Calculations on Mg on Hf's site in monoclinic HfO2 (space group P21/c) (charge -1, spin 1/2, about C1 symmetry, nucleus: O with 2 Hf at 2.16 to 2.23 Å and 1 Mg at 2.17 Å, with the most spin) with DD-PBE0 on HSE06 geometries (remark: this charge is never the stable one) yield an a_iso(¹⁷O) of -42.3 MHz, an A_dip(¹⁷O) (A∥ = A_iso + 2A_dip) of -125 MHz, a C_Q(¹⁷O) of -14.8 MHz and a Voronoi atomic spin population ρ of 0.853 electrons. With r2SCAN on HSE06 geometries, we obtain for a nearest-neighbor C_Al–V_Al pair in alpha-alumina (charge -1, spin 1/2, about C1 symmetry, nucleus: O with 4 Al at 1.86 to 2.05 Å, 2.32 Å from the atom with the most spin) (remark: in a test radical the isotropic part was over 25% off the all-electron value) an a_iso(¹⁷O) of -28.3 MHz and an A_dip(¹⁷O) (A∥ = A_iso + 2A_dip) of -21.0 MHz. Calculations on the Mn_Ga defect in IGZO (InGaZnO₄) (space group P2/m) (Ga and Zn ordered in rows, charge +2, spin 1, about Cs symmetry, nucleus: O with 1 Mn at 1.82 Å and 3 In at 2.27 to 2.34 Å, 1.82 Å from the atom with the most spin) with PBEsol on HSE06 geometries yield an a_iso(¹⁷O) of -0.74 MHz, an A_dip(¹⁷O) (A∥ = A_iso + 2A_dip) of 3.57 MHz, a C_Q(¹⁷O) of -3.70 MHz and a Voronoi atomic spin population ρ of 0.046 electrons. With PBEsol on HSE06 geometries, we obtain for a vacancy of O next to interstitial H in alpha-quartz SiO2 (space group P3221) (charge 0, spin 1/2, about C1 symmetry, nucleus: O with 2 Si at 1.62 to 1.63 Å, 1.63 Å from the atom with the most spin) (remark: this charge is never the stable one) an a_iso(¹⁷O) of -54.2 MHz, an A_dip(¹⁷O) (A∥ = A_iso + 2A_dip) of -11.1 MHz, a C_Q(¹⁷O) of -4.52 MHz and a Voronoi atomic spin population ρ of 0.071 electrons.